First-principles data

According to r2SCAN meta-GGA, CaIrO4 (P21, no. 4) (remark: may be too low, without LO-TO splitting) has a phonon cut-off frequency ν_max of 773 cm-1.